First-principles data

a calculation of effective masses (r2SCAN on HSE06's structure, without spin-orbit coupling) gives Lu2O2S in P-3m1 an effective hole mass m_h* along the direction of smallest mass of 0.69 mₑ, a m_h* along the heaviest direction of 7.42 mₑ, a splitting between the top two valence bands at the VBM of 0.00 eV, a minimum vertical separation between the two lowest conduction bands near the CBM (r2SCAN) of 1.50 eV and a minimum energy spacing between the highest and second-highest valence bands near the band edge of 0.00 eV.
a calculation of effective masses (r2SCAN on HSE06's structure, without spin-orbit coupling) gives PdAgCsCl6 in F-43m an effective hole mass m_h* along the direction of smallest mass of 2.37 mₑ, a m_h* along the heaviest direction of 2.37 mₑ, a splitting between the top two valence bands at the VBM of 0.00 eV, a minimum energy separation to the next conduction band for states near the CBM of 1.75 eV, a minimum energy spacing between the highest and second-highest valence bands near the band edge of 0.00 eV and a m*_max (electrons and holes, all directions, r²SCAN) of 2.37 mₑ.
a calculation of effective masses (r2SCAN on HSE06+D3's structure, without spin-orbit coupling) gives CdS in P6_3/mmc an effective hole mass m_h* along the direction of smallest mass of 0.25 mₑ, a m_h* along the heaviest direction of 2.04 mₑ, a splitting between the top two valence bands at the VBM of 0.00 eV, a minimum energy separation to the next conduction band for states near the CBM of 0.21 eV and a minimum energy spacing between the highest and second-highest valence bands near the band edge of 0.00 eV. As measured, CdS (wurtzite, P63mc) has a hole mass of 0.8 m_e.
a calculation of effective masses (r2SCAN on HSE06's structure, without spin-orbit coupling) predicts that CaSrO2 in R-3m has an effective hole mass m_h* along the direction of smallest mass of 1.43 mₑ, a m_h* along the heaviest direction of 1.59 mₑ, a splitting between the top two valence bands at the VBM of 0.02 eV, a minimum energy separation to the next conduction band for states near the CBM of 3.31 eV, a minimum energy spacing between the highest and second-highest valence bands near the band edge of 0.00 eV and an energy of the lowest opposite-spin conduction state above the conduction band minimum of 0.00 eV.